compound; symmetry; case; functional; remark; result; experimental value
Ta2W4Mo; R-3m; -0.8% [0001] uniaxial strain; PBEsol; -; lowest zone-center optical phonon frequency (negative if imaginary) 134.9 cm⁻¹; -
magnesium orthosilicate; P-3m1; +3.6% uniaxial deformation along [11-20], cell otherwise fixed; r2SCANh; -; calculated energy gap 6.3 eV; unstrained Mg2SiO4 (forsterite, Pnma): band gap 8.7 eV (300 K, normal-incidence specular reflectance)
V2ZnN; P63/mmc; -; WC; doubtful: it includes the strain energy of another functional's geometry; ΔH_f -0.9 eV atom⁻¹; -
MoPd4; R-3m; -; r²SCAN; without LO-TO splitting; highest phonon wavenumber at q = 0 (without LO–TO splitting) 240 cm⁻¹; -
Al2GeSe; I-42d; under biaxial strain of +1% in the (001) plane; r²SCAN; without LO-TO splitting; highest phonon wavenumber at q = 0 (without LO–TO splitting) 390 cm⁻¹; -
Ti3RuAl2N2; P3m1; -; PBEsol; -; ρ(300 K) 102 micro-ohm cm; -
NaLi5TePo2; Imm2; -; PBEsol; -; atomic volume 25 Å³/atom; -
PbGe7; I-42m; -; GFN1-xTB (tight binding); -; lowest zone-center optical phonon frequency (negative if imaginary) 46.45 cm⁻¹; -
ordered TaMo1.5W0.5; Cmmm; -; PET-OMat-S (machine-learned potential); -; ΔH_f -0.1 eV atom⁻¹; -
rock-salt cadmium oxide; -; (001)-plane biaxial strain: +2.4%, cell clamped out of plane; HISS; -; "energy difference ΔE with respect to the unstrained lattice 14.67 meV per atom; average in-plane stress (σ_xx + σ_yy)/2 (tensile > 0) 7.116 GPa"; -
BaSrBi2O2Te3; Cm; -; HSE12s; doubtful; direction-averaged hole mass m_h (harmonic mean) 0.274 m0; -
ditungsten boride; I4/mcm; under biaxial strain of -0.75% in the (110) plane; PBEsol; -; "electronic density of states near the Fermi level (within about 0.2 eV) 0.569 states/eV per atom; energy difference ΔE with respect to the unstrained lattice 2.651 meV per atom; average in-plane stress (σ_xx + σ_yy)/2 (tensile > 0) -4.920 GPa"; -
ScAlTa2O8; Cmmm; -; r²SCAN; -; atomic volume 11 Å³/atom; -
Sc2AgSn; Fm-3m; same cell size and shape as Y2AgSn; r²SCAN; -; "electronic density of states near the Fermi level (within about 0.2 eV) 1.145 states/eV per atom; average Fermi velocity 2.005 10⁵ m/s"; -
Ti2VAu; P4/mmm; -; HSE06; -; calculated energy gap 0.0 eV; -
Sn4CdTe5; I4/m; -; r²SCAN; without LO-TO splitting; highest phonon wavenumber at q = 0 (without LO–TO splitting) 106 cm⁻¹; -